Calculated properties

| formula | symmetry | case | functional | ΔQ (0/-1) [amu^½ Å] | maximum ionic displacement between the 0 and -1 charge states [angstrom] |
|---|---|---|---|---|---|
| diamond cubic elemental silicon | Fd-3m, cubic | tin–carbon defect pair (Sn_Si–C_i), total magnetization (μB): 0 for q = 0, 1 for q = -1 | HSE06 | 1.37 | 0.12 |